[DFT (PBE)] Ge4 Si3 Sn1 [P3m1], Al_Si (next to 3 Ge and 1 Si), 1 in 12: electronic DOS in a window of about ±0.4 eV centered on the Fermi energy = 0.098 states/eV per atom
[DFT (PBEsol)] Ni3 Pt1 Si4 [Pm], neutral Si_Ni (site 3 of 3), 32-atom cell: electronic DOS in a window of about ±0.4 eV centered on the Fermi energy = 0.319 states/eV per atom
[DFT (PBEsol)] C3 Hf2 Zr1 [P-3m1]: electronic DOS in a window of about ±0.4 eV centered on the Fermi energy = 0.147 states/eV per atom
[r2SCAN meta-GGA] Ir1 Nb3 [Pm-3n]: electronic DOS in a window of about ±0.4 eV centered on the Fermi energy = 0.658 states/eV per atom, G_H = 110.1 GPa, isotropic Young's modulus in the Voigt–Reuss–Hill (VRH) scheme = 285.4 GPa, C11 = 443.6 GPa, C12 = 128.2 GPa, C44 = 86.26 GPa
[DFT (PBEsol)] Ge6 Hf4 Ni7 [Im-3m]: electronic DOS in a window of about ±0.4 eV centered on the Fermi energy = 0.744 states/eV per atom
[DFT (PBE)] C2 Ti3 W1 [Ima2]: electronic DOS in a window of about ±0.4 eV centered on the Fermi energy = 0.692 states/eV per atom
[optB88-vdW] Ge3 Si2 Sn1 [P3m1]: electronic DOS in a window of about ±0.4 eV centered on the Fermi energy = 0.051 states/eV per atom
[DFT (PBEsol)] C1 N1 Zr3 [R32], neutral Zr_i, 30-atom cell: electronic DOS in a window of about ±0.4 eV centered on the Fermi energy = 0.540 states/eV per atom
[r2SCAN meta-GGA] delta-Pd2Al3, neutral V_Pd, 30-atom cell: electronic DOS in a window of about ±0.4 eV centered on the Fermi energy = 0.256 states/eV per atom
[DFT (PBE)] Al2 Ga1 Si1 Sr1 [P-3m1], In_Ga, 1 in 8: electronic DOS in a window of about ±0.4 eV centered on the Fermi energy = 0.313 states/eV per atom
[SCAN] C40 niobium disilicide: electronic DOS in a window of about ±0.4 eV centered on the Fermi energy = 0.304 states/eV per atom
[DFT (PBEsol)] Cu3 Se2 [Cm], Zn_Cu (7-fold site), 1 in 18: electronic DOS in a window of about ±0.4 eV centered on the Fermi energy = 0.534 states/eV per atom
[PBE+D3(BJ)] Mo1 S8 Ta2 W1 [Pmm2], Cl_S (next to 1 Mo and 2 Ta), 6.25% Cl: electronic DOS in a window of about ±0.4 eV centered on the Fermi energy = 0.336 states/eV per atom
[LAK] L21 LuCu2In: electronic DOS in a window of about ±0.4 eV centered on the Fermi energy = 0.317 states/eV per atom
[r2SCAN meta-GGA] lacunar spinel GaNb4Se8 (remark: doubtful): electronic DOS in a window of about ±0.4 eV centered on the Fermi energy = 0.449 states/eV per atom
[DFT (PBE)] Al4 Be5 Fe2 [C2/m]: electronic DOS in a window of about ±0.4 eV centered on the Fermi energy = 0.380 states/eV per atom